Crystal, Symmetry, Case, Method, Remark, Computed bandgap energy [eV], experimental value
(0001) PbCdO3 surface, R-3, 10.0-Å-thick slab, hybrid DFT (HSE06), -, 1.81, -
MgCd3Cu6Ga2, P3m1, -, r2SCAN+D4, -, 0.00, -
(0001) InCu3 surface, P63/mmc, 6.4-Å-thick slab, DFT (PBEsol), -, 0.00, -
(11-20) Ga2AgAu4La surface, R-3m, 4.4-Å-thick slab, HSEsol, -, 0.00, -
(100) NiYSiN surface, P4/nmm, 7.2-Å-thick slab, r2SCAN+rVV10, -, 0.00, -
(11-20) ordered Sr0.375Ca0.625 surface, R-3m, 8.0-Å-thick slab, hybrid DFT (HSE06), -, 0.00, -
zirconium monotelluride (ZrTe), -, "film, in (110) orientation,, ≈10-Å-thick layer", HISS, -, 0.00, -
TeSe2, C2/m, -, HSE06+D3, doubtful: it relaxed to a cell whose proportions differ from the given one's by over 8%, 1.07, -
TaTe2Br2, C2/m, -, hybrid DFT (HSE06), -, 0.00, -
(001) Pd4ScAs2 surface, P42/mnm, 10.0-Å-thick slab, DFT (r2SCAN), -, 0.00, -
copper indium diselenide (CuInSe2), C2, -, HISS+SOC, -, 1.15, "CuInSe2 (phase not stated): band gap 1.05 eV (77 K, luminescence)"
(110) IrBa2O6 surface, Fm-3m, 11.4-Å-thick slab, v2-sregTM, -, 0.00, -
(110) Cu7Ag3 surface, P4/mmm, 8.0-Å-thick slab, DFT (PBEsol), -, 0.00, -
CdBaSe2O8, P-1, -, DFT (PBEsol), -, 2.95, -
(100) Ag2KSbSe4 surface, I-42m, 14.0-Å-thick slab, hybrid DFT (HSE06), "doubtful: the cells may differ in a second way, such as a distortion that only some of them made, so their differences needn't come from the stated change", 1.47, -
GaZnAu2Sr, I-4m2, -, hybrid DFT (HSE06), -, 0.00, -